{"compound": "Cs2AgNbS4", "space_group": "P-1", "system": "Pb substituting for Ag, 1 in 4", "method": "MS0", "remark": "doubtful: it includes the strain energy of another functional's geometry", "substitution energy E_sub [eV]": 1.53}
{"compound": "hexagonal calcium hafnium nitride CaHf₃N₄", "space_group": "P6₃/mmc", "system": "niobium at the calcium position, sublattice concentration 1/6", "method": "HSE06", "substitution energy E_sub [eV]": 1.59}
{"compound": "rhombohedral manganese chromium gallium sulfide Mn₂Cr₃GaS₈", "space_group": "R3̄m", "system": "copper at the manganese position, sublattice concentration 1/4", "method": "MACE-MPA-0 (machine-learned potential)", "substitution energy E_sub [eV]": 0.28}
{"compound": "tetragonal calcium tin nitride CaSnN₂", "space_group": "I4̄2d", "system": "phosphorus at the nitrogen position, sublattice concentration 1/16", "method": "rSCAN", "remark": "doubtful: it includes the strain energy of another functional's geometry", "substitution energy E_sub [eV]": 0.51}
{"compound": "chalcopyrite CuGaTe₂", "system": "germanium at the gallium position, sublattice concentration 1/8", "method": "PET-MAD-S 1.6+D3(BJ) (machine-learned potential)", "substitution energy E_sub [eV]": 1.33}
{"compound": "Ti5In3", "space_group": "Cmmm", "system": "Sn substituting for In (next to 4 In and 8 Ti), 1 in 12", "method": "r2SCAN", "substitution energy E_sub [eV]": -0.08}
{"compound": "orthorhombic Ca₅Ge₃O", "space_group": "Fmmm", "system": "silicon at the germanium position (8-fold site), sublattice concentration 1/12", "method": "PBEsol", "substitution energy E_sub [eV]": 0.50}
{"compound": "tetragonal nickel boride Ni₂B", "space_group": "I4/mcm", "system": "cadmium at the nickel position, sublattice concentration 1/16", "method": "PET-OMat-S (machine-learned potential)", "substitution energy E_sub [eV]": 2.31}
{"compound": "A15 V3Au", "space_group": "Pm-3n", "system": "Rh substituting for V, 1 in 24", "method": "r2SCAN+SOC", "substitution energy E_sub [eV]": -0.52}
{"compound": "tetragonal Rb₅NaO₂Te", "space_group": "P4/mmm", "system": "chlorine at the tellurium position, sublattice concentration 1/4", "method": "r2SCAN+D3(BJ)", "substitution energy E_sub [eV]": -0.77}
{"compound": "monoclinic intermetallic Ti₂Ta", "space_group": "P2₁/m", "system": "silver at the titanium position (site 1 of 8), sublattice concentration 1/32", "method": "PBEsol", "substitution energy E_sub [eV]": 0.10}
{"compound": "hexagonal magnesium copper germanide Mg₂Cu₃Ge", "space_group": "P6₃/mmc", "system": "cadmium at the magnesium position, sublattice concentration 1/12", "method": "AM05", "remark": "doubtful: it includes the strain energy of another functional's geometry", "substitution energy E_sub [eV]": 0.48}
{"compound": "MgSiO3 post-perovskite", "space_group": "Cmcm", "system": "Cr substituting for Si, 1 in 12", "method": "rMS-RPBEl", "remark": "doubtful: it includes the strain energy of another functional's geometry", "substitution energy E_sub [eV]": 2.27}
{"compound": "orthorhombic MgSiPAs", "space_group": "I2₁2₁2₁", "system": "antimony at the arsenic position, sublattice concentration 1/10", "method": "SevenNet-0 (machine-learned potential)", "substitution energy E_sub [eV]": 0.70}
{"compound": "trigonal yttrium palladium arsenide YPdAs", "space_group": "P31m", "system": "magnesium at the arsenic position (next to 3 Pd and 6 Y), sublattice concentration 1/9", "method": "r2SCAN", "substitution energy E_sub [eV]": 4.13}
{"compound": "monoclinic intermetallic Ca₃Pt₂Ga₄", "space_group": "C2/m", "system": "gold at the platinum position, sublattice concentration 1/6", "method": "r2SCAN", "substitution energy E_sub [eV]": 0.68}